Simulation summary

* Si₃₆F₈O₆₈ model of FSG (SiOF) containing 7 atom % F, reaction Si-F + H2S → Si-SH + HF of one molecule with one Si-F bond, at one 1.58 Å bond picked as typical, with the attacked Si bonded to F at 1.58, O at 1.60, O at 1.60 and O at 1.62 Å, and the leaving F to 1 Si, with the molecule beside it, before it reacts: r2SCAN+rVV10 (remark: the glass is a bond-switching model) distance from the attacked Si to the leaving F 1.58 Å, distance from the attacked Si to the molecule's S 5.29 Å, distance from the molecule's S to the transferred H 1.34 Å, distance from the leaving F to the transferred H 5.30 Å